{"compound": "Zn2GaPN4", "space_group": "I-4", "method": "MACE-MPA-0 (machine-learned potential)", "bulk modulus [GPa]": 159}
{"compound": "Pt2PdTeSe5", "space_group": "Cm", "method": "r²SCAN", "remark": "doubtful: it relaxed to a cell whose proportions differ from the given one's by over 8%", "bulk modulus [GPa]": 39}
{"compound": "L12 Pd3Sn", "method": "BEEF-vdW", "bulk modulus [GPa]": 133}
{"compound": "Nb2VAu2", "space_group": "I4/mmm", "method": "PET-MAD-S 1.6 (machine-learned potential)", "bulk modulus [GPa]": 156}
{"compound": "Y4SeO2", "space_group": "R-3m", "method": "r²SCAN", "bulk modulus [GPa]": 92}
{"compound": "Ti3NbN", "space_group": "Pm-3m", "method": "PET-OMat-S (machine-learned potential)", "bulk modulus [GPa]": 166}
{"compound": "TiInBr6", "space_group": "R-3", "method": "HSE06", "bulk modulus [GPa]": 18}
{"compound": "Sc2Ag5", "space_group": "I4/mmm", "method": "MACE-MPA-0 (machine-learned potential)", "bulk modulus [GPa]": 68}
{"compound": "Cd3HgSe4", "space_group": "R3m", "method": "LDA", "bulk modulus [GPa]": 65}
{"compound": "CsNa2Cl3", "space_group": "P-3m1", "method": "r²SCAN", "bulk modulus [GPa]": 22}
{"compound": "Rb2TlAuH6", "space_group": "Fm-3m", "method": "WC", "bulk modulus [GPa]": 26}
{"compound": "TiNb4", "space_group": "I4/m", "method": "MACE-MPA-0 (machine-learned potential)", "bulk modulus [GPa]": 142}
{"compound": "Hf4Mo", "space_group": "R-3m", "method": "PET-OMat-S (machine-learned potential)", "bulk modulus [GPa]": 113}
{"compound": "TiTe3Se", "space_group": "Ama2", "method": "SevenNet-l3i5 (machine-learned potential)", "bulk modulus [GPa]": 18}
{"compound": "Ti3Pd5", "space_group": "P4/mmm", "method": "r²SCAN", "bulk modulus [GPa]": 177}
{"compound": "C8H12S4", "space_group": "P-1", "method": "rVV10", "bulk modulus [GPa]": 12}